AsCsPb (R3m, No. 160) by r2SCAN+rVV10 -> minimum lead–arsenic bond distance d_min 2.83 angstrom, minimum cesium–arsenic bond distance d_min 3.48 angstrom
O4Rb5Sm (Pmmn, No. 59) by r2SCAN+rVV10 -> minimum samarium–oxygen bond distance d_min 2.22 angstrom, minimum rubidium–oxygen bond distance d_min 2.78 angstrom
O6PbRuTe (P312, No. 149) by r²SCAN -> minimum tellurium–oxygen bond distance d_min 1.95 angstrom, minimum ruthenium–oxygen bond distance d_min 1.99 angstrom, minimum lead–oxygen bond distance d_min 2.56 angstrom
Hf2Sc3Zn3 (Immm, No. 71) by r²SCAN -> minimum scandium–zinc bond distance d_min 2.79 angstrom, minimum hafnium–zinc bond distance d_min 2.84 angstrom
hexagonal MnNiGe (P63/mmc) by r²SCAN -> minimum nickel–germanium bond distance d_min 2.35 angstrom, minimum manganese–germanium bond distance d_min 2.72 angstrom
KSeTeY (R3m, No. 160) by r2SCAN+rVV10 -> minimum yttrium–selenium bond distance d_min 2.91 angstrom, minimum yttrium–tellurium bond distance d_min 3.07 angstrom, minimum potassium–selenium bond distance d_min 3.31 angstrom
Hf2Rh5Sc (Pbam, No. 55) by r²SCAN -> minimum scandium–rhodium bond distance d_min 2.62 angstrom, minimum hafnium–rhodium bond distance d_min 2.67 angstrom
BaCr2O8Tl2 (R-3m, No. 166) by r²SCAN -> minimum chromium–oxygen bond distance d_min 1.64 angstrom, minimum barium–oxygen bond distance d_min 2.74 angstrom, minimum thallium–oxygen bond distance d_min 2.85 angstrom
Al4Li9Sn5 (P-3m1, No. 164) by r²SCAN -> dNN(Li–Li) 2.67 angstrom, minimum aluminum–tin bond distance d_min 2.75 angstrom, minimum lithium–tin bond distance d_min 2.85 angstrom, minimum lithium–aluminum bond distance d_min 2.91 angstrom
KCu2SeS (I4mm) by r²SCAN -> minimum copper–sulfur bond distance d_min 2.33 angstrom, minimum copper–selenium bond distance d_min 2.46 angstrom, minimum potassium–sulfur bond distance d_min 3.31 angstrom
Fe2Ni2PdPt2 (C2/m, No. 12) by r²SCAN -> minimum iron–platinum bond distance d_min 2.55 angstrom, minimum iron–palladium bond distance d_min 2.61 angstrom, minimum nickel–platinum bond distance d_min 2.61 angstrom
HfNi2Ti (R-3m, No. 166) by r²SCAN -> minimum titanium–nickel bond distance d_min 2.48 angstrom, minimum hafnium–nickel bond distance d_min 2.61 angstrom
LaOs2Si2 (I4/mmm, No. 139) by r²SCAN -> minimum osmium–silicon bond distance d_min 2.39 angstrom, minimum lanthanum–osmium bond distance d_min 3.28 angstrom
CaSn (Cmcm, No. 63) by r²SCAN -> dNN(Sn–Sn) 2.91 angstrom, minimum calcium–tin bond distance d_min 3.25 angstrom
Cs3I4In (Cmmm, No. 65) by r2SCAN+rVV10 -> minimum indium–iodine bond distance d_min 3.57 angstrom, minimum cesium–iodine bond distance d_min 3.75 angstrom
Pt2SbSe3 (P-3m1, No. 164) by r²SCAN -> minimum platinum–selenium bond distance d_min 2.50 angstrom, minimum platinum–antimony bond distance d_min 2.73 angstrom